DFT results

triclinic Ag2SnAsSe2S2 (No. 1) ((2+2) SL) was studied in optB88-vdW (remark: doubtful: the cells may differ in a second way, such as a distortion that only some of them made, so their differences needn't come from the stated change), where its density of states within about 0.4 eV of the Fermi level equals 0.359 states/eV per atom.
trigonal ordered TiSe0.5S0.5 (No. 164) ((4+4) SL) was studied in r2SCAN, where its density of states within about 0.4 eV of the Fermi level equals 0.662 states/eV per atom.
Within r2SCAN, orthorhombic AgSbTe (No. 62) is found to have a density of states within about 0.4 eV of the Fermi level of 0.120 states/eV per atom.
A15 Mo3Ir was studied in optB88-vdW, where its density of states within about 0.4 eV of the Fermi level equals 1.110 states/eV per atom.
Within BEEF-vdW, tetragonal Co2PtPdCuSi (No. 115) ((4+4) SL) is found to have a density of states within about 0.4 eV of the Fermi level of 0.965 states/eV per atom, a spin polarisation near the Fermi level of -62.83 % and a largest spin moment on one atom of 1.913 μB.
orthorhombic ordered PtPdNiAl0.5Ga0.5 (No. 47) ((1+1) SL) was studied in HISS, where its density of states within about 0.4 eV of the Fermi level equals 0.175 states/eV per atom, its spin polarisation near the Fermi level equals -7.98 % and its largest spin moment on one atom equals 0.931 μB.
orthorhombic ordered MoAs0.5P0.5 (No. 25) ((1+1) SL) was studied in r2SCAN, where its density of states within about 0.4 eV of the Fermi level equals 0.418 states/eV per atom.
trigonal Ni2Sn3 (No. 164) was studied in HISS (remark: doubtful: it relaxed to a cell whose proportions differ from the given one's by over 8%), where its density of states within about 0.4 eV of the Fermi level equals 0.368 states/eV per atom.
Within r2SCAN, A15 vanadium-gallium (No. 223) is found to have a density of states within about 0.4 eV of the Fermi level of 1.395 states/eV per atom.
CrB-type vanadium monoboride was studied in LDA, where its density of states within about 0.4 eV of the Fermi level equals 0.331 states/eV per atom.
FeB-type zirconium monogermanide was studied in PBEsol, where its density of states within about 0.4 eV of the Fermi level equals 0.313 states/eV per atom.
tetragonal ScIr2Ge (No. 139) was studied in HSE06, where its density of states within about 0.4 eV of the Fermi level equals 0.184 states/eV per atom.
Within HSE03, tetragonal Pt2NiGa (No. 139) is found to have a density of states within about 0.4 eV of the Fermi level of 0.392 states/eV per atom, a spin polarisation near the Fermi level of -56.15 % and a largest spin moment on one atom of 1.197 μB.
Within MS2, Ti2GaC MAX phase is found to have a density of states within about 0.4 eV of the Fermi level of 0.364 states/eV per atom.
Within r2SCAN, rhombohedral Nb2Ta2Co6AgIr (No. 160) ((2+2) SL) is found to have a density of states within about 0.4 eV of the Fermi level of 0.896 states/eV per atom, a spin polarisation near the Fermi level of -8.00 % and a largest spin moment on one atom of 1.808 μB.
orthorhombic Ti4MnCr (No. 67) ((2+2) SL) was studied in r²SCAN+SOC, where its density of states within about 0.4 eV of the Fermi level equals 1.064 states/eV per atom, its largest spin moment on one atom equals 2.529 μB and its largest orbital moment on one atom, in size equals 0.014 μB.
orthorhombic TiPtSi2 (No. 63) was studied in PBEsol, where its density of states within about 0.4 eV of the Fermi level equals 0.353 states/eV per atom and its highest zone-centre vibration of the computed cell equals 494.7 cm⁻¹.
Ru2SiGe (R-3m) (2 + 2 superlattice) was studied in rSCAN, where its density of states within about 0.4 eV of the Fermi level equals 0.179 states/eV per atom.
hexagonal TiNiIn (No. 194) was studied in r2SCAN, where its density of states within about 0.4 eV of the Fermi level equals 0.748 states/eV per atom.
SrCaNi2Sn2Ge4 (Aem2) (2 + 2 superlattice) was studied in PBEsol, where its density of states within about 0.4 eV of the Fermi level equals 0.340 states/eV per atom.
Within AM05, orthorhombic Ag2PbSe3 (No. 36) is found to have a density of states within about 0.4 eV of the Fermi level of 0.482 states/eV per atom.
Within PBEsol, Mg2Au4AlGa (P-3m1) (1 + 1 superlattice) is found to have a density of states within about 0.4 eV of the Fermi level of 0.223 states/eV per atom.
Heusler MnCo2Si was studied in mBEEF, where its density of states within about 0.4 eV of the Fermi level equals 0.294 states/eV per atom, its spin polarisation near the Fermi level equals 94.46 % and its largest spin moment on one atom equals 3.168 μB. Experimentally, it has an ordered moment of 3.6 μB (L21, for Mn).
LiPd2 (Fd-3m) was studied in LDA, where its density of states within about 0.4 eV of the Fermi level equals 0.472 states/eV per atom.